rev-vdW-DF2 predicts that TiSn2S4Se2 [P3m1] (+4.5% shear strain between [1-100] and [0001]) has a theoretical direct band gap of 0.355 eV.
B3LYP predicts that LuScSi2O7 [C2] (+0.8% biaxial strain in the (010) plane) has a theoretical direct band gap of 7.068 eV.
GW (G0W0@PBE) gives Ruddlesden-Popper Ba2PbO4 [I4/mmm] (at 20 GPa) a theoretical direct band gap of 3.160 eV.
HSE06 gives ZnCr2O4 [I41/amd] a theoretical direct band gap of 4.341 eV and a largest single-site spin moment (m_max) of 2.849 Bohr magnetons.
GW (G0W0@PBE) gives ilmenite-type MgSnO3 [R-3] a theoretical direct band gap of 4.418 eV.
HSE06@PBE gives LaBiGa2O6 [#146] a theoretical direct band gap of 4.595 eV.
GW (G0W0@PBEsol) predicts that In2AlP3 [#156] has a theoretical direct band gap of 1.899 eV.
PBE0@PBE gives PbGa2O4 [Cc] (+1.5% biaxial strain in the (001) plane) a theoretical direct band gap of 5.639 eV.